First-principles data

compound  case  theory  result
second transition state of water-phase Ti-O scission in the Ti silicate model TiF3-OSi(OH)3 by HCl  3 further explicit waters, etchant at 1 mol/L, its parts already together, a path on which the metal first binds the new group; at this point: H transfer  B3LYP-D4/C-PCM  Ti(central)–O(leaving) bond length 2.038 Å; magnitude of the imaginary wavenumber 515 1/cm
first transition structure for scission of the Ti-O bond of Ti(OH)F2-OTi(OH)3, a molecular model of TiO2, by the F⁻ ion in water  3 further explicit waters, etchant at 1 mol/L, a path on which the metal first binds the new group; at this point: Ti-F forms and H transfer  B3LYP-D4/C-PCM  Ti(central)–O(leaving) bond length 1.951 Å; magnitude of the imaginary wavenumber 51 1/cm; forming Ti–F bond distance 3.246 Å; ∠(forming bond, bond to LG) 72 deg
gas-phase protolysis Ti(N(CH3)2)2Cl2 + CH3OH → Ti(N(CH3)2)(CH3O)Cl2 + HN(CH3)2  -  ωB97X-D3(BJ)  newly formed Ti–O bond distance in product 1 1.74 Å; Mayer bond order of the new Ti-O bond in the first product 1.07; Hirshfeld atomic charge of titanium in product 1 0.49 e; r(H–N) for the bond formed in the second product 1.01 Å; Mayer bond order between the newly bonded H and N atoms in the second product 0.98
the third transition state in the aqueous cleavage of the Ti-O bond of Ti(OH)3-OTi(OH)3 (a cluster model of TiO2) by H3PO4  1 further explicit water, etchant at 1 mol/L, a path on which the metal first binds the new group; at this point: Ti-O forms  B3LYP-D4/C-PCM  Ti(central)–O(leaving) bond length 1.901 Å; magnitude of the imaginary wavenumber 69 1/cm; forming Ti–O bond distance 2.845 Å; ∠(forming bond, bond to LG) 80 deg
second intermediate in the aqueous cleavage of the Ti-O bond of TiF3-OSi(OH)3 (a cluster model of a silicate of Ti) by HF with H3O⁺  3 further explicit waters, etchant at 1 mol/L, its parts already together, a path on which the metal first binds the new group; at this point: with the bond whole and a new group other than water on the metal  B3LYP-D4/C-PCM  Ti(central)–O(leaving) bond length 2.300 Å